| Compound | Symmetry | System | Theory | Nearest-neighbour Li–Se distance, charge state +1 [Å] |
|---|---|---|---|---|
| ordered Mg$_{0.125}$Zn$_{0.875}$Se | F$\bar{4}$3m, No. 216 | point defect $\mathrm{Li_{i}}$, atomically ordered alloy | DD-RSH-CAM | 2.41 |